First-principles data

Cd₄BeTe₅ (space group I4̄) was studied in MPB, on r2SCAN+rVV10 with the gap of HSE06, where its shortest wavelength with anomalous dispersion in a waveguide equals 867 nm.
Ag₂CdGeO₄ (space group Pmn2₁) was studied in MPB, on r2SCAN with the gap of HSE06, where its shortest wavelength with anomalous dispersion in a waveguide equals 1362 nm.
Within MPB, on r2SCAN with the gap of HSE06, CaAl₂O₄ (space group P2₁) is found to have a shortest wavelength with anomalous dispersion in a waveguide of 657 nm.
K4ZnBi2 (space group C2221) was studied in MPB, on r2SCAN+rVV10 with the gap of HSE06 (remark: the shortest wavelength that was tried), where its shortest wavelength with anomalous dispersion in a waveguide equals 1411 nm.
rhombohedral LaAlO₃ (space group R3̄c) was studied in MPB, on r2SCAN with the gap of HSE06, where its shortest wavelength with anomalous dispersion in a waveguide equals 526 nm.
Within MPB, on r2SCAN+rVV10 with the gap of HSE06, In₄SeS₃ (space group Pmn2₁) is found to have a shortest wavelength with anomalous dispersion in a waveguide of 947 nm.
Within MPB, on r2SCAN with the gap of HSE06, Sr₃Sn₂O₇ (space group Cmcm) is found to have a shortest wavelength with anomalous dispersion in a waveguide of 641 nm.
Within MPB, on r2SCAN with the gap of HSE06, As₂Se₃ (space group Pnma) (remark: the shortest wavelength that was tried) is found to have a shortest wavelength with anomalous dispersion in a waveguide of 1169 nm.
Within MPB, on r2SCAN+rVV10 with the gap of HSE06, RuGa₂ (space group Fddd) (remark: the shortest wavelength that was tried) is found to have a shortest wavelength with anomalous dispersion in a waveguide of 2326 nm.
Within MPB, on r2SCAN with the gap of HSE06, ScInTe₃ (space group R3m) (remark: the shortest wavelength that was tried) is found to have a shortest wavelength with anomalous dispersion in a waveguide of 1108 nm.
Bi₃SbO₇ (space group P1̄) was studied in MPB, on r2SCAN with the gap of HSE06, where its shortest wavelength with anomalous dispersion in a waveguide equals 650 nm.
Sr2YTaO6 (space group I4/m) was studied in MPB, on r2SCAN with the gap of HSE06, where its shortest wavelength with anomalous dispersion in a waveguide equals 600 nm.
Within MPB, on r2SCAN with the gap of HSE06, Ag₂SiO₃ (space group P2₁2₁2₁) is found to have a shortest wavelength with anomalous dispersion in a waveguide of 894 nm.
Within MPB, on r2SCAN with the gap of HSE06, GeSi₇ (space group P4̄3m) (remark: the shortest wavelength that was tried) is found to have a shortest wavelength with anomalous dispersion in a waveguide of 1433 nm.
Within MPB, on r2SCAN with the gap of HSE06, Y₆WO₁₂ (space group R3̄) is found to have a shortest wavelength with anomalous dispersion in a waveguide of 619 nm.
Mg₂CdWO₆ (space group R3) was studied in MPB, on r2SCAN with the gap of HSE06, where its shortest wavelength with anomalous dispersion in a waveguide equals 682 nm.
AgGa₂AsSe₂ (space group I4̄m2) (gap: G0W0) was studied in MPB, on r2SCAN with the gap of G0W0 from r2SCAN, where its shortest wavelength with anomalous dispersion in a waveguide equals 2116 nm.
ε-InSe was studied in MPB, on r2SCAN+rVV10 with the gap of HSE06, where its shortest wavelength with anomalous dispersion in a waveguide equals 1387 nm.
ilmenite CdSnO₃ (space group R3̄) was studied in MPB, on r2SCAN with the gap of HSE06, where its shortest wavelength with anomalous dispersion in a waveguide equals 702 nm.
Within MPB, on r2SCAN with the gap of HSE06, Ba₅Bi₂O₂ (space group Ima2) is found to have a shortest wavelength with anomalous dispersion in a waveguide of 1244 nm.
Zn4SeS3 (space group R3m) was studied in MPB, on r2SCAN+rVV10 with the gap of HSE06, where its shortest wavelength with anomalous dispersion in a waveguide equals 678 nm.
Within MPB, on r2SCAN with the gap of HSE06, AgZn2InTe4 (space group I-4) is found to have a shortest wavelength with anomalous dispersion in a waveguide of 1201 nm.